Simulation summary

crystal & symmetry & functional & result \\
\hline
(02-21) SrSn4O9 surface & P321 & DFT-r2SCAN & surface energy γ 0.91 J/m2 \\
Nb3C2 & R-3m & DFT-r2SCAN & shear modulus G 143 GPa; tensile modulus 360 GPa \\